Simulation summary

decomposition of surface-bound CNH2 to surface-bound CNH and hydrogen adatom on Ru(10-11) | optB88-vdW//rev-vdW-DF2 (remark: not checked against measurements) | reaction energy (each species adsorbed separately) -0.16 eV
Mo(110) with 3.6 Cl per nm² on its terrace, etch step *MoCl3 + *Cl → MoCl4(g) (the Mo is an adatom, and takes Cl from the terrace), 1.12 nm² cell | r2SCAN+rVV10 (remark: not checked against measurements; a structure isn't fully relaxed) | reaction energy (to the adsorbed products, before desorption) 0.17 eV
a-SiO2 with a surface OH coverage of 4.1 per nm², reaction O-[C3H9Si]* + Hf(OiPr)4 → O-Hf(OiPr)3* + [C3H9Si]OiPr (Hf(OiPr)4 = tetraisopropoxohafnium) at a full inhibitor layer of (dimethylamino)trimethylsilane (bound by SiMe3(NMe2) + H* → SiC3H9* + C2H7N; 2.8 per nm²), lateral cell area: 1.45 nm² | r2SCAN+rVV10 (remark: not checked against measurements; one patch of a glass that a learned potential made; the separated products may be too high; the slab has a lower form) | reaction energy (from the separated reactants to the separated products) -0.27 eV
formation of NiCl2* and CH3N(CH2)CH2CH2N(CH3)CH3* from Ni(CH3N(CH2)CH2CH2N(CH3)CH3)Cl2* on NiAl(110) terminated by both Al and Ni atoms | optB88-vdW//rev-vdW-DF2 (remark: this method puts whole depositions too far uphill) | reaction energy (each species adsorbed separately) -0.16 eV